Q: What does r2SCAN with HSE06's shift give for glassy La0.49Hf0.28Zr0.23O1.75 (remark: a learned potential made the glass)?
A: The calculated Tauc optical gap is 5.312 eV and the n (λ = 633 nm) is 2.096.

Q: What does HSE06 hybrid DFT give for substitutional carbon on the oxygen site (C(O)) in glassy hafnium-silicon-oxygen (16.7 at.% Hf, 16.7 at.% Si and 66.7 at.% O) (mean over sites) (remark: this method missed its lab check; a learned potential made the glass)?
A: The Et − EV, vertical transition +2 → +1 is 4.33 eV, the EC − Et, vertical transition +2 → +1 is 1.64 eV, the Et − EV, vertical transition +1 → +2 is 0.80 eV, the EC − Et, vertical transition +1 → +2 is 5.14 eV, the Et − EV, vertical transition +1 → 0 is 4.67 eV and the EC − Et, vertical transition +1 → 0 is 1.27 eV.

Q: What does r2SCAN+rVV10 give for glassy Ta0.6Ba0.2La0.1Si0.1O2.05 (remark: a learned potential made the glass; this method failed its lab check; its conductivities tend to be low)?
A: The thermal conductivity (Allen-Feldman, 100 K) is 0.316 W/(m K), the thermal conductivity (Allen-Feldman, 150 K) is 0.409 W/(m K), the thermal conductivity (Allen-Feldman, 200 K) is 0.476 W/(m K), the thermal conductivity (Allen-Feldman, 250 K) is 0.526 W/(m K), the thermal conductivity (Allen-Feldman, 400 K) is 0.611 W/(m K) and the thermal conductivity (Allen-Feldman, 500 K) is 0.639 W/(m K).

Q: What does r2SCAN+rVV10 give for glassy Sb0.48Te0.44Ga0.08 (remark: a learned potential made the glass; this method failed its lab check; its conductivities tend to be low)?
A: The thermal conductivity (Allen-Feldman, 600 K) is 0.152 W/(m K).

Q: What does r2SCAN+rVV10 give for glassy Zn0.47Sn0.37Ga0.16O1.45 (remark: a learned potential made the glass)?
A: The material density is 6.07 g/cm³.

Q: What does r2SCAN with HSE06's shift give for glassy Te0.54Si0.46 (remark: a learned potential made the glass; this method failed a lab check: Tauc gap, between like materials)?
A: The calculated Tauc optical gap is 1.171 eV.

Task: estimate the HSE06 hybrid DFT result for glassy silicon yttrium oxynitride (Si0.57Y0.43O1.107N0.452) (remark: a learned potential made the glass).
Answer: calculated Eg including tail states 4.519 eV

Q: What does r2SCAN meta-GGA give for glassy Fe0.56B0.22P0.22 (remark: a learned potential made the glass)?
A: The material density is 6.32 g/cm³.

Q: What does r2SCAN meta-GGA give for amorphous Si65N25H10 at 2.243 g/cm³ (remark: a learned potential made the glass)?
A: The εs is 12.174.

Q: What does r2SCAN+rVV10 give for amorphous Zr56Hf37La7 oxynitride with 35% N (remark: a learned potential made the glass; this method failed its lab check; its conductivities tend to be low)?
A: The thermal conductivity (Allen-Feldman, 600 K) is 0.986 W/(m K).

Q: What does r2SCAN+rVV10 give for glassy Ga0.91Mg0.09Ox (remark: a learned potential made the glass)?
A: The material density is 5.037 g/cm³, the modulus of elasticity is 117.800 GPa, the mean coordination of the cations is 4.613, the mean bond length ⟨d⟩ is 1.905 Å and the formation energy is -2.070 eV per atom.

Q: What does r2SCAN meta-GGA give for melt-quenched amorphous Ni0.64Zr0.19Ti0.17 (remark: a learned potential made the glass; some cells are partly ordered)?
A: The harmonic specific heat at 500 K is 0.386 J/g·K and the harmonic specific heat at 600 K is 0.389 J/g·K.